Calculated properties

## Ir₃WO₈ (space group Immm)
OFR2 results
remark: doubtful: it includes the strain energy of another functional's geometry
ΔHf: -1.18 eV per atom

## AlGaP₂Te₄Se₄ (space group P1)
SCAN results
ΔHf: -0.22 eV per atom

## TiMo₂Si₆ (space group C222)
HSE06 results
ΔHf: -0.54 eV per atom

## BiSO₃F (space group P2₁/m)
LDA results
remark: doubtful: it includes the strain energy of another functional's geometry
ΔHf: -1.78 eV per atom

## Ru3PtNi2 (space group Pmma)
PET-OMat-S (machine-learned potential) results
ΔHf: 0.16 eV per atom

## La2C2O (space group C2/c)
PBEsol results
ΔHf: -1.21 eV per atom

## Sn₄S₅ (space group I4/m)
MACE-MPA-0 (machine-learned potential) results
ΔHf: -0.37 eV per atom

## MgInVCl6 (space group P312)
optB88-vdW results
remark: doubtful: it includes the strain energy of another functional's geometry
ΔHf: -1.67 eV per atom

## BeZnSe₂ (space group Pmn2₁)
HSE06 results
ΔHf: -0.88 eV per atom

## HfTaNb₂S₈ (space group C2/m)
rVV10 results
ΔHf: -1.27 eV per atom

## Hf4Ir3Cu (space group I4/mmm)
HSE06 results
ΔHf: -0.85 eV per atom

## Fe2CoAl (space group F-43m)
optB86b-vdW results
remark: doubtful: it includes the strain energy of another functional's geometry
ΔHf: -0.27 eV per atom

## Ti₂Ag₅ (space group I4/mmm)
BEEF-vdW results
remark: doubtful: it includes the strain energy of another functional's geometry
ΔHf: 0.00 eV per atom

## RbKOsO2F4 (space group Cm)
SevenNet-0 (machine-learned potential) results
ΔHf: -2.05 eV per atom

## Cs₂IrClBr₅ (space group I4mm)
BEEF-vdW results
remark: doubtful: it includes the strain energy of another functional's geometry
ΔHf: -1.21 eV per atom

## Co₂Sb₃ (space group R-3c)
PET-OMat-S (machine-learned potential) results
ΔHf: -0.11 eV per atom